Simulation summary

| crystal | case | functional | remark | result |
|---|---|---|---|---|
| reaction Rh(acac)(cod)* → Rh(CH3C(O)CHC(CH2)O)(cod)* + H* on Rh(211) | acac: acetylacetonate, cod: 1,5-cyclooctadiene | harmonic transition-state theory on RPBE//rev-vdW-DF2 | - | lg(k_fwd/s⁻¹) at 200 °C 8.5; lg(k_fwd/s⁻¹) at 300 °C 9.2; lg(k_fwd/s⁻¹) at 400 °C 9.7; log10 of the reverse rate constant in s⁻¹ at 300 °C, per site at unit coverages 2.8; log10 of the reactive sticking coefficient at 300 °C -11.1 |
| cleavage of a bond to H in SiHN(C(CH3)(NCH3))(CH3)* forming SiN(C(CH3)(NCH3))(CH3)* and H* on ruthenium (10-11) | - | harmonic transition-state theory on RPBE//rev-vdW-DF2 | no saddle, as the path falls straight to the products | lg(k_fwd/s⁻¹) at 200 °C 8.2; lg(k_fwd/s⁻¹) at 300 °C 9.0; lg(k_fwd/s⁻¹) at 400 °C 9.7; log10 of the reverse rate constant in s⁻¹ at 300 °C, per site at unit coverages 4.8 |